alpha-germanium telluride, (11-20) surface plane, 12.7 Å slab by RPBE => ionization energy 4.7 eV
In2AlGaSe2Te2 (Pm), sheet, 2 layers by HSE06@PBE (remark: doubtful) => ionization energy 6.1 eV
BiSbSnTe4 (#160), nanosheet, 2L by PBE (remark: doubtful) => ionization energy 4.8 eV
AsLiSe2 (#12), (110) surface plane, 16.3 Å slab by optB86b-vdW => ionization energy 5.1 eV
SiSn (#44), (100) surface plane, H-terminated 8.4 Å slab by PBEsol => ionization energy 4.5 eV
InGaSe2 (P3m1), sheet, 1 layer by r2SCAN (remark: doubtful) => ionization energy 6.1 eV
AsTl (#216), (110) surface plane, 13.5 Å slab by r2SCAN => ionization energy 4.8 eV
PdSeS (P212121), (010) surface, 8.6 Å film by PBEsol => ionization energy 4.8 eV